| Compound | Symmetry | Case | Functional | Remark | Result |
|---|---|---|---|---|---|
| hexagonal La2O3 | P-3m1 | vanadium atom occupying a lanthanum lattice site, spin state with total moment 3 μB for defect charge -1 and 4 μB for defect charge -2, metastable form of the defect at charge -2 | HISS | the host itself traps this carrier about as well; this method missed its lab check | double acceptor level (-2/-1) above E_v 5.59 eV; double acceptor level (-2/-1) below E_c 0.31 eV |
| Ge(110) surface with H termination | - | reaction SiH3CH3(g) + H* → SiH2CH3* + H2(g) (exchange with a surface group; the two bonds swap partners) at a surface Ge atom, surface cell area 1.36 nm² | ωB97M-V//r²SCAN+rVV10 | not checked against measurements | adsorption energy before reaction, E(adsorbed) − E(separated) -0.24 eV; overall reaction energy, from separated reactants to separated products -0.25 eV; energy change from separated reactants to products still adsorbed on the surface -0.29 eV; desorption energy E_des (gaseous product) 0.04 eV |
| SiH3CH3(ads) → SiH2CH3(ads) + H(ads) on C54 TiSi2(111) (Si termination, CH3 precoverage 10.3 nm⁻²) | - | 1.36 nm² surface supercell | rev-vdW-DF2 | the layer has a lower arrangement that the search missed; the barrier may be too high, as the path starts above the reactants' lowest state; the surface itself rearranges; counts from the reactant's rearranged layer; may include a further rebuilding of the surface | d(Si–H) at the transition state for the bond being cleaved 1.74 Å; imaginary frequency of the transition state (magnitude, rigid slab) 162 cm⁻¹; q_ads(TS), net Bader charge -0.28 e; change in forward activation energy on including zero-point energy -0.02 eV |
| cubic perovskite SrTiO3 | - | platinum interstitial (Pt_{i}) | DFT-HSE06 | a lower state may be missing; spin-orbit coupling matters here, and is left out; less sure for a partly filled d or f shell; a charge may not be stable; the host's gap is unsure; this method missed its lab check | transition level (+3/+4) above E_v 0.22 eV; transition level (+3/+4) below E_c 3.12 eV |
| Ga-Zn-O in the amorphous phase (Ga:Zn at. ratio 1:2) | - | Ga atom (with a share of the trapped electrons; neighbours O at 1.84, 1.88 and 2.14 Å; nearest metal Ga at 2.56 Å; 1.49 Å from the defect) at an O vacancy holding one H (charge -1; as H on metal; the missing O was bonded to 3 Ga; nearest metals Ga at 1.5 Å, Ga at 1.9 Å, Ga at 2.0 Å, Zn at 2.5 Å and Zn at 3.4 Å) | DFT-r2SCAN | not checked against measurements; a learned potential made the glass; it may ionize in a larger cell; metals trap two of the electrons, and in HSE06 such forms are almost never as stable as charge +1; without the cell's charged background, about 0.2 eV higher per unit of positive charge; with the core hole its sign may differ | ΔE_B(Ga 1s, initial state) with respect to the pristine-film Ga average -0.48 eV; Ga 1s binding energy shift without final-state effects, relative to the same atom in the absence of the defect -0.23 eV |
| wurtzite AlN | - | iridium atom occupying an aluminum lattice site (IrAl), charge -1, spin 3/2, about C3v symmetry, nucleus: N with 3 Al at 1.84 to 1.85 Å and 1 Ir at 2.14 Å, 2.14 Å from the atom with the most spin, mean of 3 alike | DD-PBE0 on HSE06 geometries | - | ¹⁴N isotropic hyperfine coupling constant 5.73 MHz; axial part b of the ¹⁴N hyperfine interaction (A∥ = a_iso + 2b) 1.28 MHz; ¹⁴N quadrupole coupling constant e²qQ/h 1.56 MHz; Voronoi spin population of the atom 0.170 electrons |
| 4H-SiC(11-20) surface covered with nitrided SiO2 | - | C atom (bonded to 1 C at 1.58 Å and 3 Si at 1.91 to 1.93 Å; bonded to the added C; 2.1 Å into the 4H-SiC from the interface) at C on Si's site (charge 0; 0.9 Å into the 4H-SiC from the interface) in a stack | DFT-HSE06 | one small model of the interface | ground-state IAO charge of C -0.80 e |
| hydroxylated monoclinic HfO2(-111), with 2.3 terminal OH, 2.3 bridging OH and 2.3 H2O per nm² | - | C atom (in C4H10AlO; bonded to 3 H and C; one of 2 alike) of the adsorbed product of the step O-H* + AlMe2(OiPr) → O-AlMe(OiPr)* + CH4, coverage 0.76 per nm² | HSE06 ΔSCF on r²SCAN+rVV10 geometries | not checked against measurements; the product may have lower forms | C 1s binding energy shift relative to C bonded to 3 H and C in gas-phase AlMe2(OiPr) -0.62 eV |
| RuO2 | P42/mnm | Cl migration by the interstitial mechanism, at rest Cl takes a site of O and pushes that atom out, in the fastest direction, along [001], under 1 bar each of HCl and H2, as if the solution stayed dilute and no compound formed | r²SCAN+rVV10 + harmonic transition-state theory on rescaled r²SCAN geometries and vibrations | not checked against measurements; run without spin, though r2SCAN would give the crystal moments; one saddle of the network is mostly a move of host atoms, with an assumed prefactor; an unconverged hop may be higher; reaching this path from the most stable site may cost more | common logarithm of the permeability coefficient in atoms per metre per second at 100 °C -75.8; common logarithm of the permeability coefficient in atoms per metre per second at 400 °C -34.5; common logarithm of the permeability coefficient in atoms per metre per second at 800 °C -15.3 |
| freestanding (101)-oriented tetragonal Hf0.5Zr0.5O2 (P42/nmc) thin film with a thickness of 6 cation layers | - | indexed on a 3.6 × 3.6 × 5.2 Å cell, Hf and Zr in alternate planes, with 2 H2O taken up on each face, doped with 1 Sr for Hf and 1 O vacancy per 45 Å² cell, dopants in the middle layers | r²SCAN on r²SCAN+rVV10 geometries | not checked against measurements | E_sol vs. SrO (rock salt, consumed) and HfO2 (monoclinic, released) -0.030 eV per Sr |
| CH3CH2I(ads) → C2H5(ads) + I(ads) on Ir(111) at a CO precoverage of 7.8 nm⁻² | - | 1.03 nm² surface supercell | harmonic transition-state theory on optB88-vdW//rev-vdW-DF2 | the same calculation in rev-vdW-DF2 missed its lab check on clean surfaces' barriers; the layer rearranges into a higher form than its reference, and a lower one may exist; the barrier may be too high, as the path starts above the reactants' lowest state; further bonds break past the saddle | log10(k_f/s⁻¹) at 200 °C 4.3; log10(k_f/s⁻¹) at 300 °C 5.7; log10(k_f/s⁻¹) at 400 °C 6.7; lg(k_rev/s⁻¹) at 300 °C, site-normalised, unit coverages 0.7 |
| α-GaN | - | pair made of a missing gallium atom and a cadmium atom occupying a gallium lattice site (VGa–CdGa), overall spin moment 1 μB when the defect charge is +1, 0 μB when it is 0 | DFT-HSE06 | the same atoms are lower as another defect; from an extrapolated curve; such barriers missed their lab check, and real ones can be far lower | classical activation energy for hole capture at charge 0, from the CC diagram 0.22 eV |
| CH3-terminated Si(111) (one CH3 per surface Si atom) | - | surface Si atom (bonded to 3 Si, and to F of the adsorbate; 2.0 Å below the adsorbate-free surface's top heavy atom) beside reacted F2 (split into CH3F (with CH3 from the slab, with no bond to the surface) and F (on Si)), θ = 0.87 nm⁻² | HSE06 ΔSCF on r²SCAN+rVV10 geometries | other products may be lower | Si 2p3/2 binding energy (referenced to the vacuum level of the adsorbate-free surface, calibrated to one measured line) 104.31 eV; Si 2p3/2 binding energy shift relative to the substrate peak 1.16 eV |
| third transition state in the aqueous cleavage of the Si-O bond of SiF-O at a corner of the prism Si6O9, on the edge between its two triangles, whose other corners bear H (a cluster model of SiO2) by HF | - | 3 further explicit waters, etchant at 1 mol/L, associative path; at this point: H transfer | B3LYP-D4/C-PCM | - | distance between the central Si and the leaving O 1.888 Å; unsigned wavenumber of the imaginary mode 508 cm⁻¹ |
| WSe2 | - | recoiling Se atom, 2H polytype, bonded to 3 W, 150-atom cell at 0 K, at r2SCAN+rVV10's lattice, kicked along [0.7 0.3 -1 0.48], 31° from pointing at a bonded neighbour, on a line that passes 0.9 Å from the Se atom 4.6 Å ahead, one trajectory after a recoil of 67.5 eV | DFT-r2SCAN | not checked against measurements | stored energy E_stored of the displacement damage after structural relaxation 6.84 eV |
| clean copper (111) surface | - | ordered monolayer of the alcohol C10H5F17O (R-OH → RO* + ½ H2, R = 1H,1H,2H,2H-perfluorodecyl), molecules packed at 3.04 per nm², 1 to a cell | rev-vdW-DF2 | not checked against measurements | ΔE_rxn per molecule (vs uncoated surface + gas, negative if favourable) -0.88 eV; grafting energy per unit area from the vapour onto the ungrafted surface (negative = favourable) -2.7 eV/nm²; work function of the bare surface 5.06 eV |
| In-Ga-O in the amorphous phase (In:Ga at. ratio 1:5) | - | O atom (bonded to 3 Ga at 1.87 to 2.03 Å), undefected host, quenched structure no. 8 | HSE06 on r²SCAN geometries | such values missed their lab check; a learned potential made the glass | ¹⁷O C_Q 3.25 MHz |
| Zn6/Ti(0001) | - | without surface reaction | DFT-PBEsol | the same calculation in r2SCAN+rVV10 missed its lab check; a larger cell may hold a lower, longer shape; the program warned about an electronic state; the slab's magnetism may be an artefact | ΔE(upright or heaped − flat-lying) 0.67 eV |
| HfZrO4 | Pc | pair made of a missing oxygen atom and a tungsten atom occupying a hafnium lattice site (VO–WHf), polar orthorhombic phase, Hf and Zr in alternate (001) planes, charge +1, spin 1/2, on the O site with 2 Hf and 2 Zr at a mean 2.19 Å, about C1 symmetry, nucleus: O with 1 W at 1.94 Å, 1 Hf at 2.19 Å and 1 Zr at 2.21 Å, 1.94 Å from the atom with the most spin | DD-PBE0 on HSE06 geometries | - | a_iso(¹⁷O) -0.06 MHz; axial component of the ¹⁷O hyperfine tensor, (A∥ − A_iso)/2 -7.34 MHz; oxygen-17 quadrupole coupling constant (QCC) 3.00 MHz; Voronoi spin population of the atom 0.053 electrons |
| GaAs (F-43m) with F on 6.25% of the As sites (1.4×10²¹ cm⁻³) | - | neutral dopants in a periodic supercell, undoped r2SCAN lattice parameters, C_2v site symmetry, without SOC | TASK on r²SCAN geometries | not checked against measurements; the host is distorted throughout the cell | valence-band shift ΔE_v relative to the undoped crystal, aligned at the host cores -0.172 eV; remaining spectral weight at the top of the valence band 76 %; VBM weight on F 0.6 %; shift of the conduction band minimum on doping, referenced to the host atomic cores 0.138 eV; CBM spectral weight 61 %; F contribution to the conduction band minimum 0.2 % |
| amorphous SiO2 with 4.1 OH per nm² | - | band of the O-H stretch of hydrogen-bonded OH bonded to Ru and Si (one mode per cell) at the reacting site before the step O-H* + O-Ru(C5H5)* → (O)2Ru* + CpH (earlier: RuCp2 binds at O-H and loses Cp as CpH), 1.5 nm² cell | rev-vdW-DF2 | one small patch, and a learned potential made the glass | ⟨d⟩ of the stretching bonds 1.001 Å |
| Zn at the Rh(111)/α-quartz SiO2(0001) coincidence interface with O-terminated SiO2 | - | A = 0.81 nm² per solute, coincidence lattice of 13:4 surface meshes, azimuthal rotation 13.9°, SiO2 strained by -1.5% and -1.5% | DFT-r2SCAN | not checked against measurements; an idealized interface, with no sites tried inside the SiO2 | ΔE_seg for the most stable segregation site, bulk Rh substitutional reference (negative = attractive) -0.84 eV |
| TaSi2 | P6222 | N trapped at a vacancy of Ta, N next to 4 Si, including the vacancy's formation, N taken from NH3 with release of H2, removed Ta referred to the pure element | PBEsol on rescaled r²SCAN geometries | not checked against measurements | solution energy without ZPE correction 5.15 eV; dissolution energy with r2SCAN zero-point correction 4.73 eV |
| In-Ga-O in the amorphous phase (In:Ga at. ratio 1:2) | - | O atom (neighbours Ga at 1.86 Å (which has 4 O), Ga at 1.87 Å (3 O), In at 2.27 Å (6 O); 2.2 Å from the defect) at an O vacancy (charge 0; the missing O was bonded to 1 In and 2 Ga; nearest metals Ga at 1.2 Å, In at 2.2 Å, Ga at 2.6 Å, Ga at 2.8 Å and Ga at 3.5 Å), broadening of 1 eV, energy axis shifted so the ZnO peak matches experiment | r²SCAN with half a core hole | not checked against measurements; a learned potential made the glass | O K-edge absorption cross section at the 1st of 4 peaks 1.05 Mb; O K-edge XANES peak height (absolute cross section, 2nd of 4 peaks) 1.09 Mb; σ_peak (O K-edge XAS, peak 3 of 4) 0.98 Mb; peak absorption cross section σ_peak at the oxygen K edge (4th peak out of 4) 0.83 Mb |
| reaction Ru(PhEt)(chd)* → Ru(PhEt)* + chd* on Ru(10-15) precovered with 5.9 O per nm² | - | 1.69 nm² cell, PhEt: ethylbenzene, chd: 1,3-cyclohexadiene | RPBE//rev-vdW-DF2 | a bond is so stretched that an adsorbate may be little more than its pieces; the layer rearranges into a higher form than its reference, and a lower one may exist; the barrier may be far too high, as the path may not begin at the reactant's lowest pose; the search may have missed a lower arrangement of the layer; only an estimate, as no saddle converged; the reactant is unbound in this method, so this means little | forward activation barrier from the adsorbed reactant 0.08 eV |
| amorphous H12Si108 (a-Si:H, 10 at.% H) | - | reaction Si-H + CH3OH → Si-OCH3 + H2 of one molecule with one Si-H bond, site-averaged over 3 representative bonds | rev-vdW-DF2 on r²SCAN+rVV10 geometries | barely checked against measurements; a learned potential made the glass; some cells of the glass have a lower form; probably about 0.2 eV too low, to judge by coupled cluster on molecules | E(TS) − E(free molecule) − E(empty glass) 1.95 eV |
| the reaction Rh(CH2CHCHCH2)(Cp)* + O* → Rh(CH2CHCCH2)(Cp)* + OH* on Rh(111) | - | - | harmonic transition-state theory on optB88-vdW//rev-vdW-DF2 | the same calculation in rev-vdW-DF2 missed its lab check on barriers; an adsorbate's ring lies on the surface, and has nearly left its metal | common logarithm of the rate constant of the forward reaction in s⁻¹ per site, at 200 °C and unit coverages -2.7; common logarithm of the rate constant of the forward reaction in s⁻¹ per site, at 300 °C and unit coverages -0.1; common logarithm of the rate constant of the forward reaction in s⁻¹ per site, at 400 °C and unit coverages 1.8 |
| hydroxylated monoclinic ZrO2(-111), with 4.5 bridging OH per nm² | - | reaction O-AlEt2* + H2O → O-AlEt(OH)* + C2H6 (co-reactant's ligand exchange; following O-H* + AlEt3 → O-AlEt2* + C2H6; the grafted Al is bonded to two O of the surface), 1.33 nm² surface cell | r²SCAN+rVV10 | - | computed energy gap of the unreacted thin slab including surface states 3.64 eV; computed thin-slab band gap with surface states for the activated complex 3.75 eV |
| amorphous In-Ga-Zn oxide (In:Ga:Zn = 1:3:6) | - | Zn atom (bonded to 4 O; to 5 O without the defect; 3.08 Å from the defect) at an O vacancy holding one H (charge -1; as H on metal; the missing O was bonded to 1 Ga and 3 Zn; nearest metals Zn at 1.7 Å, Ga at 1.8 Å, Zn at 2.1 Å, Zn at 2.1 Å and Ga at 3.4 Å) | DFT-r2SCAN | such values missed their lab check; a learned potential made the glass; it may ionize in a larger cell; metals trap two of the electrons, and in HSE06 such forms are almost never as stable as charge +1 | C_Q (e²qQ/h) of ⁶⁷Zn 22.0 MHz; asymmetry parameter η of the electric field gradient tensor 0.28 |
| interfacial Mg at coincident Mo(110)/Ti(0001) | - | one impurity atom per 1.05 nm², near-coincidence match of 15:14 surface cells, in-plane rotation 0.4°, misfit accommodated by straining the titanium 1.4% and -0.6% | DFT-r2SCAN | not checked against measurements; an idealized interface, with no sites tried inside the Ti; the partner has distorted; a lower, rearranged form isn't counted; the host has moments that may be an artifact | energy change on moving the solute from a substitutional site in bulk molybdenum to the titanium fracture surface (negative if bound) -1.15 eV |
| Cu_W substitutional defect at the coincidence-site interface of tetragonal-phase WSi2(110) and Ta-terminated WC-structured TaN(0001) | - | A = 0.71 nm² per solute, coincidence lattice of 4:9 surface meshes, azimuthal rotation 0.2°, TaN strained by 3.1% and 2.3% | DFT-r2SCAN | this method missed its lab check; an idealized interface, with no sites tried inside the TaN; the host has moments that may be an artifact; the conductor would break within itself first | Rice-Wang change in cleavage work per impurity atom (negative when embrittling), impurity left on the TaN side of the cleaved interface 0.37 eV; solute effect on work of separation, ΔW_sep per unit area, solute on the TaN cleavage surface 0.08 J/m2 |
| β-Si3N4(0001) surface terminated with 6.0 F and 6.0 NH per nm² | - | ligand transfer F* + Hhfac → hfac* + HF, which hands hfac to a top Si atom (originally bonded to 3 N and 1 F), surface unit cell of 1.50 nm² | r²SCAN+rVV10 | the product has a lower form | O-Si distance of the newly formed bond in the product 1.69 Å |